Simulation summary

compound & space group & system & method & result \\
\hline
PtAu$_{2}$Sc$_{3}$ & P4/mmm & - & DFT (r2SCAN) & volume 18.8 Å3/atom \\
PdPtFeTa & I$\bar{4}$m2 & biaxially strained by -1% in the (001) plane & DFT-PBEsol & lowest Γ-point phonon frequency excluding acoustic modes (imaginary reported as negative) 119.5 cm⁻¹ \\
IrLa$_{6}$O$_{12}$ & R$\bar{3}$ & - & MACE-MPA-0+D3(BJ) (machine-learned potential) & volume 15.9 Å3/atom \\
SnGe$_{3}$O$_{6}$ & R3 & - & rVV10 & E$_{f}$ -1.51 eV atom⁻¹ \\
CdRbClBr$_{2}$ & P2$_{1}$/m & - & DFT (r2SCAN) & average electron effective mass 0.41 mₑ \\
AlInCu$_{2}$Au$_{2}$Ti$_{2}$ & P$\bar{4}$m2 & - & hybrid DFT (HSE06) & average DOS within approximately ±0.2 eV of the Fermi level 0.371 states/eV per atom \\
In$_{3}$BNP$_{3}$ & Cm & - & DFT-PBEsol & Voigt–Reuss–Hill shear modulus 32.50 GPa; Hill Young's modulus E$_{H}$ 85.76 GPa; maximum phonon frequency at Γ (simulation cell) 850.3 cm⁻¹; Poisson's ratio ν$_{H}$ in the Hill approximation 0.320; longitudinal sound velocity v$_{l}$ (polycrystalline) 4.946 km s⁻¹; speed of sound (shear waves, polycrystal) 2.547 km s⁻¹ \\
MoNb$_{2}$Ta & Immm & - & DFT-PBEsol & volume 16.9 Å3/atom \\